Simulation summary

formula; space group; system; theory; result
B1 Ca1 Ge2 Ru2; P4/mmm; -; PBEsol+DMFT; "maximum long-time d-shell magnetic moment in the paramagnetic phase 0.064 μB; largest instantaneous d-shell magnetic moment 1.434 μB; quasiparticle mass renormalisation 1.065"
ZrTiGe2O8; I-4; -1.2% biaxial strain in the (001) plane; PBEsol+DMFT; "maximum long-time d-shell magnetic moment in the paramagnetic phase 0.000 μB; largest instantaneous d-shell magnetic moment 1.153 μB"
C12H24MnN6O2S4; P21/c; at 2 GPa; PBEsol+DMFT; "maximum long-time d-shell magnetic moment in the paramagnetic phase 4.756 μB; largest instantaneous d-shell magnetic moment 4.782 μB"
Ag1 Co3 Ru1; R3m; -; PBEsol+DMFT; "maximum long-time d-shell magnetic moment in the paramagnetic phase 1.255 μB; largest instantaneous d-shell magnetic moment 1.768 μB; quasiparticle mass renormalisation 2.811"
Hf4 Ru5 Zn1; P4/mmm; under an applied pressure of 15 GPa; PBEsol+DMFT; "maximum long-time d-shell magnetic moment in the paramagnetic phase 0.086 μB; largest instantaneous d-shell magnetic moment 1.444 μB; quasiparticle mass renormalisation 1.084"
Ni3 Se4 V1; P4̄2m; -; PBEsol+DMFT; "maximum long-time d-shell magnetic moment in the paramagnetic phase 0.269 μB; largest instantaneous d-shell magnetic moment 1.892 μB; quasiparticle mass renormalisation 1.590"
Co3GeTe2; P63/mmc; -; PBEsol+DMFT; "maximum long-time d-shell magnetic moment in the paramagnetic phase 0.400 μB; largest instantaneous d-shell magnetic moment 1.458 μB; quasiparticle mass renormalisation 1.570"
Nb₂GaC MAX phase; -; +0.8% [112̄0] uniaxial strain; PBEsol+DMFT; "maximum long-time d-shell magnetic moment in the paramagnetic phase 0.088 μB; largest instantaneous d-shell magnetic moment 1.695 μB; quasiparticle mass renormalisation 1.080"
Nb2 Si6 Ta1; C222; -; PBEsol+DMFT; "maximum long-time d-shell magnetic moment in the paramagnetic phase 0.091 μB; largest instantaneous d-shell magnetic moment 1.710 μB; quasiparticle mass renormalisation 1.042"
Mo4Au3O12; Im-3; +2% biaxial strain in the (001) plane; PBEsol+DMFT; "maximum long-time d-shell magnetic moment in the paramagnetic phase 0.173 μB; largest instantaneous d-shell magnetic moment 1.647 μB; quasiparticle mass renormalisation 1.183"
Al1 B2 Fe2; Cmmm; shear strain of +5.4% between the [100] and [001] directions; PBEsol+DMFT; "maximum long-time d-shell magnetic moment in the paramagnetic phase 0.657 μB; largest instantaneous d-shell magnetic moment 1.765 μB; quasiparticle mass renormalisation 2.125"
CaV2O6; P-31m; -; PBEsol+DMFT; "maximum long-time d-shell magnetic moment in the paramagnetic phase 0.000 μB; largest instantaneous d-shell magnetic moment 1.438 μB"
CrZn6Ga6; C2/m; -; PBEsol+DMFT; "maximum long-time d-shell magnetic moment in the paramagnetic phase 2.812 μB; largest instantaneous d-shell magnetic moment 3.228 μB"
Ni3 Te4; C2/m; under an applied pressure of 4.5 GPa; PBEsol+DMFT; "maximum long-time d-shell magnetic moment in the paramagnetic phase 0.087 μB; largest instantaneous d-shell magnetic moment 0.989 μB; quasiparticle mass renormalisation 1.230"
Te4 V1 W1; Cm; -; PBEsol+DMFT; "maximum long-time d-shell magnetic moment in the paramagnetic phase 0.273 μB; largest instantaneous d-shell magnetic moment 1.881 μB; quasiparticle mass renormalisation 1.158"
Bi3 Cr1 S2 Se6; C2/m; keeping the CrSb₃Se₆S₂ lattice; PBEsol+DMFT; "maximum long-time d-shell magnetic moment in the paramagnetic phase 2.690 μB; largest instantaneous d-shell magnetic moment 3.064 μB"